Computed values

compound; space group; functional; vibrational free energy (50 K) [meV/atom]; vibrational free energy (100 K) [meV/atom]; vibrational free energy (200 K) [meV/atom]; vibrational free energy (298 K) [meV/atom]; vibrational free energy (600 K) [meV/atom]; vibrational free energy (1000 K) [meV/atom]
InSnSbSe; R3m; r2SCAN+rVV10; 18; 10; -20; -62; -234; -523
SbAsTe3; Pnma; r2SCAN+rVV10; 17; 9; -22; -65; -241; -534
TiMnCoSi; F-43m; r²SCAN; 53; 52; 45; 28; -61; -237
Zn2InPN4; Pmn21; r²SCAN; 81; 80; 72; 57; -20; -175
Zn(AsF6)2; P-1; r2SCAN+rVV10; 64; 62; 51; 32; -61; -240
LiPr2(CN2)2F3; C2/c; r²SCAN; 84; 82; 73; 56; -31; -199
TiV2O7; Pa-3; r²SCAN; 73; 71; 61; 43; -46; -217
Sr2(SO3)(SO4); Cm; r²SCAN; 81; 78; 67; 48; -43; -215
IrPdB; Fdd2; r²SCAN; 48; 44; 29; 4; -111; -321
Bi3GaS6; Cmc21; r2SCAN+rVV10; 30; 24; 2; -31; -175; -425
Sn5O2(PO4)2; P-1; r²SCAN; 71; 67; 54; 32; -67; -254
heterosite FePO4; -; r2SCAN+U; 92; 91; 84; 72; 2; -141